NaNbS6 [Cc] by DFT-r2SCAN => maximum Pockels coefficient r_max 1.77 pm/V, (n³r)_max 20.1 pm/V, largest n³r divided by the dielectric constant along the field 2.53 pm/V
Ge(TeO3)2 [P21/c], electrons by HSE06+SOC => thermopower at 900 K for a doping level of 1e+18 cm⁻³ -779 μV K⁻¹, thermopower at 900 K for a doping level of 1e+19 cm⁻³ -580 μV K⁻¹, thermopower at 900 K for a doping level of 1e+20 cm⁻³ -382 μV K⁻¹, thermopower at 900 K for a doping level of 1e+21 cm⁻³ -183 μV K⁻¹
YInSe2 [R-3m] by DFT-HSE06 => high-frequency dielectric constant 8.15, RI 2.85, double refraction 0.221, optical reflectivity at photon energies below E_g 0.231, α_e 18.8 Å³ per formula unit
Ag2BeSnTe4 [I-42m] by r2SCAN+rVV10 => percent change in lattice parameter a per 1% change in volume 0.36, relative change in cell parameter c (%) for a relative volume change of 1% 0.27